First-principles data

HSE06 on r²SCAN geometries gives an H atom (neighbours In at 1.87 Å (which has 4 O), In at 1.96 Å (4 O); nearest O at 2.57 and 2.68 Å) at an O vacancy holding one H (charge +1; as H on metal; the missing O was bonded to 3 In; nearest metals In at 2.0 Å, In at 2.1 Å, In at 2.5 Å, Ga at 3.2 Å and In at 3.5 Å) in amorphous In-Ga mixed oxide with a molar In-to-Ga ratio of 1:1 (remark: such values missed their lab check, which had only other elements; a learned potential made the glass) a nuclear quadrupole coupling constant C_Q of ²H of 0.057 MHz and a quadrupolar asymmetry of 0.24.

ωB97M-V//ωB97X-D3(BJ) gives gaseous Rh(CO)(N2) (name: carbonyl(dinitrogen)rhodium) a proportion of Rh 4d character in the extra electron's orbital in the optimised anion structure of 58 %, a proportion of Rh 5s character in the extra electron's orbital in the optimised anion structure of 36 % and a root-mean-square radius of the excess electron's orbital at the optimized anion geometry of 1.6 Å.

ωB97M-V//ωB97X-D3(BJ) predicts that the gas-phase dissociation Rh(thd)(CO)⁺ → Rh(thd)⁺ + CO (thd: 2,2,6,6-tetramethyl-3,5-heptanedionato) (remark: not checked against measurements) has a reaction energy for dissociation at 0 K of 1.53 eV.

r2SCAN predicts that interstitial Si in TaSi2 [P6222] (remark: not checked against measurements) has an effective E_f of the defect in stoichiometric material at 300 °C of 4.09 eV.

rev-vdW-DF2 with HSE06 band edges predicts that Mg replacing Ge (Mg_Ge) in tetragonal germanium(IV) oxide (using elemental reference phases for the atomic chemical potentials) (remark: not checked against measurements) has a defect formation enthalpy with the Fermi energy at midgap of 0.36 eV and an equilibrium charge state for a mid-gap Fermi level of -2 e.

LAK on r²SCAN geometries gives an O atom (bonded to 2 In and 2 Zn at 2.06 to 2.14 Å) in In-Ga-Zn oxide (amorphous, 1:2:1 metal atomic ratio) (undefected host, quenched structure no. 3) (remark: such values missed their lab check; a learned potential made the glass) a C_Q(¹⁷O) of 1.71 MHz.

r²SCAN+rVV10 gives AlMe2(OiPr) adsorbed on α-cristobalite SiO2(101) with 4.9 single silanols per nm² (adsorbed without dissociation, 0.61/nm²) a Bader net charge on the adsorbed molecule or its fragments of 0.09 e and an adsorption-induced change in vacuum level, ΔE_vac of -0.13 eV.

ωB97M-V//ωB97X-D3(BJ) predicts that gaseous Ru(CO)4(SMe2) (name: tetracarbonyl(dimethyl sulfide)ruthenium) (remark: not checked against measurements) has an IP_vert of 7.63 eV, an adiabatic ionization potential of 6.63 eV, an adiabatic EA (anion relaxes to weakly associated fragments) of 0.90 eV and a vertical detachment energy of the anion (weakly bound fragments) of 2.88 eV.

HSE06 on r²SCAN+rVV10 geometries predicts that Sc-Ta co-doped Pbcn HfO₂ (6.25 cat.% Sc, 6.25 cat.% Ta) (σ = 0, single SQS configuration, Hf₂₈Sc₂Ta₂O₆₄) (remark: not checked against measurements) has a relative energy with respect to the ferroelectric Pca2_1 phase of -16.4 meV per formula unit.

rev-vdW-DF2 gives Mg_Al in the topmost plane of θ-CuAl₂(001) (Al termination) (remark: run without spin, though it may be magnetic) a Mg z-coordinate relative to the top atoms of the clean slab (positive towards vacuum) of 0.40 Å, a distance of Mg from the ideal lattice position of 0.43 Å, a distance between Mg and the closest Cu atom of 2.65 Å, a distance between Mg and the closest Al atom of 2.80 Å, a q_Bader(Mg) of 1.27 e and a maximum host-atom displacement Δr_max of 0.10 Å.

TASK on r²SCAN+rVV10 geometries predicts that a short-circuited SrRuO₃/PbTiO₃/SrRuO₃ (001) capacitor with a tetragonal P4mm film and RuO₂-terminated electrodes (17 cation planes thick, ending in PbO, cubic perovskite SrRuO3 strained to fit the film, abrupt single-domain model, with Ba in place of all the outermost cations at its top interface, at the bottom electrode) (remark: the same calculation in r2SCAN+rVV10 missed its lab check; carriers spilled into the film in r2SCAN+rVV10, so barriers and fields reflect a pinned band edge, not the interface; sensitive to spin; a band edge is near the Fermi level in r2SCAN+rVV10, so carriers may spill into the film; includes any change in the interface's bonding) has an n-type SBH difference between polarization states (away from minus toward the electrode) of 1.14 eV.

PBEsol ΔSCF on r²SCAN+rVV10 geometries gives a Mg atom (in C5H5Mg; bonded to 2 C, and to 3 N of the surface) of the adsorbed product of the step N-H* + MgCp2 → N-Mg(C5H5)* + CpH on NH₂- and NH-covered beta-phase Si₃N₄(0001) (6.0 and 6.0 per nm², respectively) (at a coverage of 0.67/nm²) (remark: its lab check passed, but had no case like this; its calibration, in a metal, may not carry over; the product may have lower forms) a Mg 2p3/2 core-level binding energy (CLBE, from the surface's pre-adsorption vacuum level, aligned to one measured peak) of 53.79 eV.

scalar-relativistic PBE0 predicts that a two-atom system of uncharged Ar and Te in free space (lowest state found, impact parameter b = 0, vs. E_cm) (remark: not checked against measurements) has a r_min(E = 1 eV) of 2.555 Å, a r_min(E = 3 eV) of 2.067 Å, a r_min(E = 10 eV) of 1.732 Å, a r_min(E = 30 eV) of 1.452 Å, a r_min(E = 100 eV) of 1.141 Å and a r_min(E = 300 eV) of 0.852 Å.

HSE06 on r²SCAN geometries gives an O atom (bonded to 1 In and 2 Ga; 2.72 Å from the defect) at interstitial H (charge -1; as H on metal; nearest metals Ga at 1.6 Å, Zn at 1.7 Å, Ga at 3.1 Å, Ga at 3.1 Å and Ga at 3.1 Å) in reduced-density amorphous InGaZnO₄ (ρ = 5.53 g cm⁻³) (remark: such values missed their lab check; a learned potential made the glass; usually not the lowest form at this charge) a C_Q(¹⁷O) of 5.97 MHz.

r2SCAN predicts that the Si adatom on the CrB-type ZrSi(111) surface with mixed Si/Zr termination (without reconstruction, thermodynamically most stable termination) (remark: not checked against measurements) has an E_form^eff (T = 300 °C, vs. bulk crystal at exact stoichiometry) of 0.45 eV.

HISS gives the Cl dopant at the O site of amorphous In-Ga-O with cation ratio In:Ga = 3:1 (O site originally coordinated by two Ga (1.84, 1.88 Å) and one In (2.18 Å), Fermi level at the CBM, referenced to ½Cl₂ and ½O₂) (remark: a learned potential made the glass; not checked against measurements; one site in one model) a defect formation energy E^f[X^q] for q = +1 of 2.79 eV.

RPBE gives an isolated W adatom on Ru(0001) (remark: the same calculation in r2SCAN+rVV10 missed its lab check on metal adatoms) an E_ad, free-atom reference (negative for exothermic adsorption) of -6.315 eV.

ωB97X-D3(BJ) gives the gas-phase addition MoO2Br2 + H2O → MoO(OH)2Br2 a S(TS) − S(separated reactants) at 298 K and 1 bar on the singlet spin surface of -152.1 J/(mol K) and a vibrational zero-point component of Δ‡H on the singlet PES referenced to the separated reactants of -0.5 kJ mol⁻¹.

PBE0-D3(BJ)/SMD//B3LYP-D4 with no outer waters and a literature proton hydration energy gives the acid dissociation [Si(C₄H₅O₆)(OH)₃] ⇌ [Si(C₄H₄O₆)(OH)₃]⁻ + H⁺ in water (ligand, in any protonation state: L-tartrate) (remark: the same calculation in ωB97M-V/SMD missed its lab check; the method's mean absolute error on like measurements is 4.1 log units) an acidity constant pK_a at 25 °C of 1.8.

HSE06 predicts that H at an interstitial site in amorphous In-Zn oxide (In:Zn = 2:1 at. ratio) (number of atoms: 168, sample index: 6, Fermi level: CBM, reference: ½H₂) (remark: a learned potential made the glass; not checked against measurements; includes a lasting rearrangement of the glass) has a lowest formation energy over all sites for a hydroxyl next to two trapped electrons at charge -1 of 0.45 eV.

rev-vdW-DF2//r²SCAN+rVV10 gives the reaction [C4H9S]* + Hf(NMe2)4 → NMe2* + [C4H9S]Hf(NMe2)3 (Hf(NMe2)4 = tetrakis(dimethylamido)hafnium) at a full inhibitor layer of butanethiol (bound by BuSH → C4H9S* + ½ H2; 6.1 per nm²) on bare Cu(111) (1.48 nm² cell) (remark: not checked against measurements; a surface atom is drawn up, over an unknown barrier; an inhibitor lifts off the surface, over an unknown barrier; includes a rearrangement of the surface; the top may be a constrained point on the way into the layer) an apparent barrier (transition state vs. separated reactants) of 2.49 eV.

r²SCAN-D4//ωB97X-D3(BJ) predicts that the gas-phase dissociative electron attachment e⁻ + Si(OH)(OMe)2 → Si(OMe)2 + OH⁻ (remark: not checked against measurements) has a thermochemical threshold at 0 K of 1.94 eV.

HSE06-D3//r²SCAN+rVV10 gives Zr(NMe2)4 adsorbed on Si(100)-(2×1), with one Cl on each dimer atom (coverage 0.85 per nm², reacted: split into ZrC6H18N3Cl (with Cl from the surface, unbound) and C2H6N (on Si), 1 Zr-N bond opened) (remark: not checked against measurements; other products may be lower) a reactive adsorption energy from the gas (negative if exothermic) of -0.92 eV.

LDA predicts that a van der Waals stack of two identically oriented BN monolayers in the Ab Bc arrangement (anions in capital letters, lowest plane first, electric field D/ε0 applied along the stacking axis, positive bottom to top, atoms not allowed to move) (remark: not checked against measurements) has an out-of-plane electronic polarizability per unit area divided by ε_0 (slope of potential step vs. field) of 4.16 Å.

r2SCAN predicts that As replacing Ga (As_Ga) in monoclinic gallium sesquioxide (4i lattice site, nearest-neighbour shell of 6 O atoms, mean separation 2.00 Å) has a Bader charge on As for defect charge state q = +2 of 2.86 e and a Bader charge on As for defect charge state q = 0 of 1.81 e.

HSE06-D3(BJ)//r²SCAN+rVV10 predicts that the reaction O-H* + HfCl4 → O-HfCl3* + HCl on wurtzite CoO(0001) with 5.7 bridging OH per nm² (a model of cobalt's native oxide) (1.40 nm² cell) (remark: r2SCAN+rVV10 missed its lab check on barriers; includes a rearrangement of the surface; other bonds change too; the products lie above the transition state; the saddle covers only an earlier part of the step; the saddle covers only part of the step) has a surface reaction barrier starting from the adsorbed state of 0.60 eV.

When Nb (bcc, Im-3m) is measured, the vacancy formation energy is 2.65 eV. PBEsol on rescaled r²SCAN geometries gives a neutral Nb vacancy in Nb [Im-3m] (remark: not checked against measurements) a formation enthalpy of 2.91 eV.

rev-vdW-DF2 predicts that SiHCl₂_ads → SiCl₂_ads + H_ads on silicon-terminated Mo₅Si₃(110) (remark: not checked against measurements) has a reaction energy with each species adsorbed separately of -0.11 eV.

rev-vdW-DF2 predicts that NO adsorbed on the clean TiN(100) surface (adsorbed without dissociation, 0.86/nm²) (remark: the same calculation in r2SCAN+rVV10 missed its lab check) has a ΔE_ads (negative means binding) of -1.92 eV.

r2SCAN gives an O atom (bonded to 2 In and 1 Zn; 3.68 Å from the defect) at an O vacancy holding two H (charge +2; as one H on metal and a hydroxyl; the missing O was bonded to 2 In and 1 Ga; nearest metals Ga at 1.7 Å, In at 2.1 Å, Zn at 3.2 Å, In at 3.3 Å and Zn at 3.4 Å) in In-Ga-Zn oxide (amorphous, 5:1:6 metal atomic ratio) (remark: such values missed their lab check; a learned potential made the glass) a C_Q(¹⁷O) of 4.54 MHz and a quadrupolar asymmetry of 0.54.

RPBE//rev-vdW-DF2 predicts that the reaction CHNH2* → CHNH* + H* on Si-terminated Mo3Si(110) has an activation energy (E_a) relative to the adsorbed reactant state of 1.23 eV.

HSE06 predicts that the polar Pca2₁ phase of HfO₂ with 6.25 cat.% Sc and 6.25 cat.% Nb (stress-free, one Hf₂₈Sc₂Nb₂O₆₄ SQS, monodomain, 1 = long axis, 3 = polarization direction with fluorite as the nonpolar reference) (remark: not checked against measurements) has a C11 of 357 GPa, a C22 of 415 GPa, a C33 of 408 GPa, a C23 of 130 GPa, a C13 of 97 GPa and a C12 of 134 GPa.